DFT results

Q: What does HSE06 give for LiLa2FeO6 (R-3) (remark: not the ground state)?
A: The calculated largest eigenvalue gap in the neighborhood of the Fermi level is 2.656 eV, the calculated HOMO-LUMO energy gap ΔE<sub>HL</sub> is 2.656 eV and the largest atomic spin magnetic moment is 2.712 Bohr magnetons.

Task: estimate the LDA result for Cu<sub>11</sub>YZn (P-1).
Answer: mean density of states in a window of roughly ±0.4 eV centred on E<sub>F</sub> 0.366 states/eV per atom

Task: estimate the r2SCAN result for CoRuSi<sub>2</sub>Ta<sub>2</sub> (R-3m).
Answer: heat of formation -0.14 eV/atom

Q: What does PBEsol give for FeGaMnNi (F-43m)?
A: The mean density of states in a window of roughly ±0.2 eV centred on E<sub>F</sub> is 0.619 states/eV per atom, the average Fermi velocity is 1.628 10⁵ m/s, the spin polarization P close to the Fermi level is 83.78 %, the Voigt–Reuss–Hill shear modulus is 87.66 GPa, the aggregate Young's modulus Y (VRH) is 230.8 GPa and the elastic constant C<sub>11</sub> is 262.2 GPa.

Task: estimate the OFR2 result for the (110) surface of TaPtCuZn (F-43m) (17.4 Å film).
Answer: vacuum work function 4.61 eV

Task: estimate the PET-MAD-S 1.6 (machine-learned potential) result for Ga<sub>Zn</sub> in AlMg<sub>6</sub>Zn (C2/m) (1 in every 4 substituted).
Answer: ΔE<sub>sub</sub> -0.12 eV

Task: estimate the LDA result for the GaIn<sub>5</sub>Mg<sub>4</sub>(110) surface (P4/mmm) (9.1 Å thick layer).
Answer: vacuum work function 4.21 eV

Task: estimate the r2SCAN+SOC result for the IrY<sub>5</sub>Zn<sub>4</sub>(110) surface (P4/mmm) (9.9 Å thick layer) (remark: doubtful: it includes the strain energy of another functional's geometry).
Answer: γ<sub>surf</sub> 1.18 J/m²

Task: estimate the r2SCAN+SOC result for S<sub>P</sub> (next to 3 B) in BInP<sub>2</sub> (R3m) (dopant: S, 6.25%) (remark: doubtful: the cells may differ in a second way, such as a distortion that only some of them made, so their differences needn't come from the stated change).
Answer: mean density of states in a window of roughly ±0.4 eV centred on E<sub>F</sub> 0.161 states/eV per atom

Task: estimate the PBEsol result for the AgAl<sub>4</sub>Ge<sub>2</sub>La(10-10) surface (R-3m) (6.1 Å thick layer) (remark: doubtful).
Answer: mean density of states in a window of roughly ±0.2 eV centred on E<sub>F</sub> 0.342 states/eV per atom

Task: estimate the r2SCAN result for neutral O<sub>i</sub> in PtTi (P4/mmm) (32 atoms per supercell).
Answer: mean density of states in a window of roughly ±0.4 eV centred on E<sub>F</sub> 0.903 states/eV per atom

Task: estimate the r2SCAN+SOC result for neutral S<sub>Pb</sub> (site 3 of 3) in Pb<sub>3</sub>S<sub>5</sub>Zn<sub>2</sub> (Cm) (30-site supercell, all Δμ = 0 relative to the elemental phases) (remark: doubtful: it includes the strain energy of another functional's geometry).
Answer: formation energy 2.15 eV

Q: What does HSE06 give for MoPd<sub>3</sub>Rh<sub>5</sub> (Imm2)?
A: The calculated band gap is 0.00 eV.

Task: estimate the PBEsol result for CrN<sub>4</sub>TaTi<sub>2</sub> (P2/m).
Answer: mean density of states in a window of roughly ±0.4 eV centred on E<sub>F</sub> 0.584 states/eV per atom, spin polarization P close to the Fermi level 12.03 % and largest atomic spin magnetic moment 1.612 Bohr magnetons

Task: estimate the r2SCAN result for the Cu<sub>4</sub>PdPt<sub>5</sub>(110) surface (P4/mmm) (7.7 Å thick layer).
Answer: vacuum work function 5.25 eV

Q: What does PBEsol give for Co2NiCu (R3m)?
A: The heat of formation is 0.03 eV/atom.